Calculations on rhombohedral tin technetium fluoride SnTcF6 (space group R-3) with r2SCAN yield a nearest-neighbour Tc–F distance of 1.95 Å and a nearest-neighbour Sn–F distance of 2.39 Å. With r2SCAN, we obtain for orthorhombic V-Rh-Pt compound V3Rh3Pt2 (space group Pmmm) a nearest-neighbour V–Rh distance of 2.66 Å, a nearest-neighbour V–Pt distance of 2.69 Å and a nearest-neighbour Rh–Pt distance of 2.70 Å.